First-principles data

DFT-r2SCAN run on polar orthorhombic (Pca21) Hf0.5Zr0.5O2 with La on 6.25% of the cation sites and Ta on 6.25% of the cation sites, (001) film, +2% biaxial strain, Hf14Zr14La2Ta2O64 SQS cell, single domain, axis 1 = long axis, axis 3 ∥ P (fluorite reference) (remark: not checked against measurements) finished: d33,f along the film normal = -14.55 pm/V
DFT-PBEsol run on polar orthorhombic (Pca21) HfO2 with Ba on 6.25% of the cation sites and W on 6.25% of the cation sites, σ = 0, Hf28Ba2W2O64 SQS (one configuration), monodomain, direction 1 = longest axis, direction 3 = +P defined from the fluorite structure (remark: not checked against measurements) finished: effective piezoelectric coefficient d33,f of a clamped film along c = -5.16 pm/V
r2SCAN+rVV10 run on HfO2:Gd (Pca2₁, 12.5% cation-site substitution, 3.12% of O sites vacant for charge balance), (111) film, 0% biaxial strain, Hf28Gd4O62 SQS cell, single domain, axis 1 = long axis, axis 3 ∥ P (fluorite reference) (remark: not checked against measurements) finished: d33,f along the film normal = -0.74 pm/V
r2SCAN+rVV10 run on polar orthorhombic (Pca21) ZrO2 with Sr on 6.25% of the cation sites and W on 6.25% of the cation sites, σ = 0, Zr28Sr2W2O64 SQS (one configuration), monodomain, direction 1 = longest axis, direction 3 = +P defined from the fluorite structure (remark: not checked against measurements) finished: effective piezoelectric coefficient d33,f of a clamped film along c = -6.38 pm/V
r2SCAN+rVV10 run on polar orthorhombic (Pca21) ZrO2 with Sc on 12.5% of the cation sites and Mo on 6.25% of the cation sites, σ = 0, Zr26Sc4Mo2O64 SQS (one configuration), monodomain, direction 1 = longest axis, direction 3 = +P defined from the fluorite structure (remark: not checked against measurements) finished: effective piezoelectric coefficient d33,f of a clamped film along c = -5.64 pm/V